First-principles data

| Formula | Space group | Case | Theory | Remark | Result |
|---|---|---|---|---|---|
| HfZrBr4Cl2 | #5 | - | MACE-MPA-0 (machine-learned potential) | doubtful: it includes the strain energy of another functional's geometry | E_f -1.63 eV/atom |
| VWCr2 | P4/mmm | Nb substituting for W, 1 in 8 | HISS | - | density of states within about 0.4 eV of the Fermi energy 0.504 states/eV per atom |